Computed values

formula & system & theory & remark & result \\
\hline
bare (100)-oriented Si surface reconstructed into a p(2×2) pattern of tilted dimers & reaction BCl3 → BCl2* + Cl*, supercell area 1.18 nm², p$_{gas}$ = 10 Pa & transition-state theory on rev-vdW-DF2//r2SCAN+rVV10 & this method missed its lab check on sticking probabilities; no saddle was found; the product can fall back, so it assumes a further step that takes 1 s & log10 of the site-normalised net rate (s⁻¹) at 150 °C, parallel reactions not considered 4.4; log10 of the site-normalised net rate (s⁻¹) at 250 °C, parallel reactions not considered 4.3; log10 of the site-normalised net rate (s⁻¹) at 350 °C, parallel reactions not considered 4.2; log10 of the site-normalised net rate (s⁻¹) at 450 °C, parallel reactions not considered 2.4 \\
[Cu(NH$_2$OH)$_2$(H$_2$O)]⁺(aq) & T-shaped, singlet, ligand bound by 2 amine N, protonated at O on N ×2; ligand, in any protonation state: hydroxylamine & ωB97M-V/SMD//B3LYP-D4 with no outer waters & - & Cu IAO atomic charge 0.70 e; mean IAO partial charge per coordinated NH$_2$OH 0.10 e; net IAO charge on the coordinated water molecule 0.09 e; maximum hydrogen IAO charge 0.430 e \\